An O atom (bonded to 1 Ga and 2 Zn at 1.84 to 1.90 Å) in InGaZnO<sub>4</sub> in a low-density amorphous state at 5.24 g/cm³ (quenched structure 5, no defects) was studied in r2SCAN with semicore states (remark: such values missed their lab check; a learned potential made the glass), where its NQCC C_Q for ¹⁷O equals 4.73 MHz.